MoCl5 adsorbed on a full inhibitor layer of trimethoxy(propyl)silane (bound by Si(nPr)(OMe)3 → SiC6H15O3* + ½ H2; 1.4 per nm²) on clean cobalt (0001) surface (1.47 nm² periodic slab, gas held at 10 Pa) was studied in transition-state theory on rev-vdW-DF2//r²SCAN+rVV10 (remark: not checked against measurements; with estimated vibrations), where its common logarithm of the fraction of sites occupied by the intact molecule at equilibrium at 400 °C, disregarding reactions equals 0.0. MoOCl4 adsorbed on OCH₃-functionalized α-cristobalite SiO₂(101) (4.9 groups nm⁻²) (1.63 nm² periodic slab, gas held at 10 Pa) was studied in transition-state theory on ωB97M-V//r²SCAN+rVV10 (remark: not checked against measurements), where its common logarithm of the fraction of sites occupied by the intact molecule at equilibrium at 250 °C, disregarding reactions equals -6.5. H2 adsorbed on amorphous Ta2O5 with 4.7 OH per nm², carrying the product of O-H* + Ru(acac)2(CO)2 → O-Ru(acac)(CO)2* + Hacac (1.27 nm² periodic slab, gas held at 10 Pa) was studied in transition-state theory on ωB97M-V//r²SCAN+rVV10 (remark: not checked against measurements; one patch of a glass that a learned potential made; the precursor's own reaction is doubtful; the reference surface relaxed to a lower form; the slab has a lower form), where its common logarithm of the fraction of sites occupied by the intact molecule at equilibrium at 250 °C, disregarding reactions equals -7.1. Within transition-state theory on optB88-vdW//r²SCAN+rVV10, bis(ethylcyclopentadienyl)ruthenium adsorbed on a full inhibitor layer of imidazole (bound by imidazole → C3H3N2* + ½ H2; 3.9 per nm²), less one molecule per cell, on bare TiN(100) (1.78 nm² cell, gas at 10 Pa) (remark: not checked against measurements; the inhibitors move aside, over an unknown barrier; with estimated vibrations) is found to have a common logarithm of the fraction of sites occupied by the intact molecule at equilibrium at 250 °C, disregarding reactions of 0.0. Within transition-state theory on rev-vdW-DF2//r²SCAN+rVV10, pentakis(dimethylamido)tantalum adsorbed on a full inhibitor layer of aniline (bound by aniline → C6H6N* + ½ H2; 2.7 per nm²) on bare W(110) (1.48 nm² cell, gas at 10 Pa) (remark: not checked against measurements; with estimated vibrations) is found to have a common logarithm of the fraction of sites occupied by the intact molecule at equilibrium at 250 °C, disregarding reactions of -8.1. (1,3-cyclohexadiene)(methylcyclopentadienyl)iridium adsorbed on clean copper (111) surface (0.88 nm² periodic slab, gas held at 10 Pa) was studied in transition-state theory on rev-vdW-DF2//r²SCAN+rVV10 (remark: this method missed its lab check on desorption), where its common logarithm of the fraction of sites occupied by the intact molecule at equilibrium at 250 °C, disregarding reactions equals -7.6. Within transition-state theory on rev-vdW-DF2//r²SCAN+rVV10, H2 adsorbed on MoCl₅-reacted amorphous WO₃ (4.1 OH/nm², tungsten native-oxide model), i.e. after O-H* + MoCl₅ → O-MoCl₄* + HCl (1.46 nm² periodic slab, gas held at 10 Pa) (remark: not checked against measurements; one patch of a glass that a learned potential made; the precursor's own reaction is doubtful) is found to have a common logarithm of the fraction of sites occupied by the intact molecule at equilibrium at 250 °C, disregarding reactions of -6.7. Within transition-state theory on rev-vdW-DF2//r²SCAN+rVV10, bis(acetylacetonato)dioxomolybdenum adsorbed on a full inhibitor layer of acetylacetone (enol) (bound by Hacac + OH* → C5H7O2* + H2O; 3.6 per nm²), less one molecule per cell, on a-Al₂O₃ slab with 7.2 surface OH per nm² (1.11 nm² periodic slab, gas held at 10 Pa) (remark: not checked against measurements; crowded by its periodic images; one patch of a glass that a learned potential made; the slab has a lower form; with estimated vibrations) is found to have a common logarithm of the fraction of sites occupied by the intact molecule at equilibrium at 250 °C, disregarding reactions of -6.4. Bis(acetylacetonato)dicarbonylruthenium adsorbed on hydroxylated monoclinic ZrO₂(1̄11) with 4.5 bridging OH nm⁻² (1.33 nm² periodic slab, gas held at 10 Pa) was studied in transition-state theory on HSE06-D3(BJ)//r²SCAN+rVV10 (remark: not checked against measurements; crowded by its periodic images; includes a rearrangement of the surface; the adsorbed molecule has a nearly broken bond), where its common logarithm of the fraction of sites occupied by the intact molecule at equilibrium at 250 °C, disregarding reactions equals 0.0. Trichloro(cyclopentadienyl)hafnium adsorbed on a full inhibitor layer of aniline (bound by aniline + OH* → C6H6N* + H2O; 4.2 per nm²), less one molecule per cell, on amorphous HfO2 with 6.7 OH per nm² (1.19 nm² cell, gas at 10 Pa) was studied in transition-state theory on ωB97M-V//r²SCAN+rVV10 (remark: not checked against measurements; one patch of a glass that a learned potential made; with estimated vibrations), where its common logarithm of the fraction of sites occupied by the intact molecule at equilibrium at 250 °C, disregarding reactions equals -5.6. Within transition-state theory on HSE06-D3(BJ)//r²SCAN+rVV10, tetrakis(dimethylamido)hafnium adsorbed on a full inhibitor layer of butylphosphonic acid (bound by BuPO3H2 + OH* → PC4H10O3* + H2O; 3.4 per nm²) on amorphous MoO₃ with 4.1 OH/nm² (model of the native oxide on Mo) (1.46 nm² periodic slab, gas held at 10 Pa) (remark: not checked against measurements; its electronic state is in doubt; one patch of a glass that a learned potential made; with estimated vibrations) is found to have a common logarithm of the fraction of sites occupied by the intact molecule at equilibrium at 250 °C, disregarding reactions of -6.5. Within transition-state theory on rev-vdW-DF2//r²SCAN+rVV10, bis(ethylcyclopentadienyl)ruthenium adsorbed on a full inhibitor layer of benzoic acid (bound by PhCOOH → C7H5O2* + ½ H2; 1.9 per nm²) on clean ruthenium (0001) surface (1.57 nm² periodic slab, gas held at 10 Pa) (remark: not checked against measurements; with estimated vibrations) is found to have a common logarithm of the fraction of sites occupied by the intact molecule at equilibrium at 250 °C, disregarding reactions of -7.1.